Compound  Space group  Functional  Result
Sr2Ag7Al12  P-6  r2SCAN  interband ε_2 at 3 eV 14; interband ε_2 at 5 eV 3.2
Rh2Ti  Pnma, no. 62  r2SCAN  interband ε_2 at 3 eV 33; interband ε_2 at 5 eV 10
GaRhMg  I4mm, no. 107  r2SCAN  interband ε_2 at 3 eV 14; interband ε_2 at 5 eV 8.5
ZnY4Se2  C2/m, no. 12  r2SCAN+rVV10  interband ε_2 at 0.5 eV 37; interband ε_2 at 0.75 eV 30; interband ε_2 at 1 eV 22; interband ε_2 at 1.25 eV 18; interband ε_2 at 1.5 eV 14; interband ε_2 at 2 eV 11
Ga2Ru3Sc2  C2/m, no. 12  r2SCAN  interband ε_2 at 3 eV 15; interband ε_2 at 5 eV 12
MgPd6Au5  Immm  r2SCAN  interband ε_2 at 0.5 eV 62; interband ε_2 at 0.75 eV 37; interband ε_2 at 1 eV 28; interband ε_2 at 1.25 eV 23; interband ε_2 at 1.5 eV 20; interband ε_2 at 2 eV 16
Y2Pt3Zn  Fmmm  r2SCAN  interband ε_2 at 3 eV 14; interband ε_2 at 5 eV 6.5
BaGeSb  P-6m2, no. 187  r2SCAN+rVV10  interband ε_2 at 3 eV 12; interband ε_2 at 5 eV 5.6
ScMg2Pd5  I4/mmm  r2SCAN  interband ε_2 at 0.5 eV 83; interband ε_2 at 0.75 eV 45; interband ε_2 at 1 eV 18; interband ε_2 at 1.25 eV 18; interband ε_2 at 1.5 eV 22; interband ε_2 at 2 eV 21
Cu5NiSc6  Cmmm, no. 65  r2SCAN  interband ε_2 at 3 eV 8.0; interband ε_2 at 5 eV 7.0
BiNiBa2N  P4/mmm, no. 123  r2SCAN+rVV10  interband ε_2 at 0.5 eV 2.8; interband ε_2 at 0.75 eV 2.4; interband ε_2 at 1 eV 3.2; interband ε_2 at 1.25 eV 4.5; interband ε_2 at 1.5 eV 4.3; interband ε_2 at 2 eV 5.4
Ga4Pd8Ca  I4/mmm, no. 139  r2SCAN  interband ε_2 at 3 eV 11; interband ε_2 at 5 eV 5.2
CrSi2-type tantalum digermanide  -  r2SCAN  interband ε_2 at 3 eV 27; interband ε_2 at 5 eV 17
AuPd5Zr6  C2/m, no. 12  r2SCAN  interband ε_2 at 3 eV 8.1; interband ε_2 at 5 eV 10
Y2MgAu2  P4/mbm  r2SCAN  interband ε_2 at 3 eV 6.8; interband ε_2 at 5 eV 6.3
Sn3Hf5Se  P63/mcm, no. 193  r2SCAN  interband ε_2 at 0.5 eV 48; interband ε_2 at 0.75 eV 50; interband ε_2 at 1 eV 35; interband ε_2 at 1.25 eV 25; interband ε_2 at 1.5 eV 21; interband ε_2 at 2 eV 19